Computed values

We ran r2SCAN on HSE06 geometries on the titanium–nitrogen complex (Ti(Hf)–N(O)) in polar orthorhombic HfO₂ (space group Pca2₁, #29) (charge 0, spin 1/2, on the O site with 3 Hf at a mean 2.10 Å, about C1 symmetry, nucleus: Hf with 6 O at 2.02 to 2.26 Å and 1 N at 2.26 Å, 2.26 Å from the atom with the most spin) (remark: hardly checked against measurements for such a metal; this charge is never the stable one; the electron may be partly the host's own; the isotropic part lacks core polarization) and found that its isotropic hyperfine coupling constant of ¹⁷⁷Hf is -16.5 MHz and its axial part (A∥ − A_iso)/2 of the ¹⁷⁷Hf hyperfine tensor is -0.55 MHz.